DFT results

Crystal  Case  Functional  Remark  Orders of magnitude in uptake-rate ratio, TaN(100) over SiO2, at 150 °C  Orders of magnitude in uptake-rate ratio, TaN(100) over SiO2, at 250 °C  Orders of magnitude in uptake-rate ratio, TaN(100) over SiO2, at 350 °C
bare cubic TaN(100), distorted versus amorphous SiO2 with 4.1 OH per nm²  initial uptake of tetrakis(ethylmethylamido)hafnium with no inhibitor, precursor at 10 Pa  transition-state theory on optB88-vdW//r²SCAN+rVV10 (no better than guessing on published processes)  r2SCAN+rVV10 missed its lab check on sticking probabilities; first steps on ideal surfaces, not a film's selectivity; one patch of a glass that a learned potential made; the slab has a lower form; this approach missed its lab check on selectivity; uptake on SiO2 may be too high; uptake on TaN(100) may be too high  0.0  0.0  0.0